r²SCAN0 gives CaB4O7 (Pmn21) a computed band gap of 9.86 eV. r²SCAN+U predicts that Ti5O8 (R3) has a computed band gap of 0.77 eV. r²SCAN+rVV10 predicts that RuO(NO3)2 (Immm) has a computed band gap of 0.67 eV. r²SCAN+U gives CuMoO4 (No. 15) a computed band gap of 2.22 eV. r2SCAN predicts that K3Sr5Nb4V4O24 (No. 5) has a computed band gap of 0.00 eV. When MgSiO3 (enstatite, Pbca) is measured, the band gap is 8.8 eV (300 K, normal-incidence specular reflectance). HSE06 gives MgSiO3 (No. 4) a computed band gap of 6.30 eV. r2SCAN predicts that CaZrSe3 (No. 11) has a computed band gap of 1.15 eV. HSE06 predicts that Na15CaIn4O9F11 (Pm) has a computed band gap of 2.61 eV. r2SCAN predicts that K4FeTe3 (P1) has a computed band gap of 0.00 eV. r2SCAN gives Y2Cr3Sn5 (No. 74) a computed band gap of 0.00 eV. r2SCAN gives Sr2TeO5 (Pna21) a computed band gap of 2.88 eV. r2SCAN predicts that Hf2Mn3Co (No. 166) has a computed band gap of 0.00 eV. r²SCAN+U predicts that Mn2TiO6 (P21) has a computed band gap of 2.04 eV. r2SCAN gives NiPd6Sb (No. 225) a computed band gap of 0.00 eV. r²SCANh predicts that MgBe3C2 (No. 186) has a computed band gap of 1.42 eV. HSE06 gives Cs5Au5HgBi4 (P2/m) a computed band gap of 1.38 eV.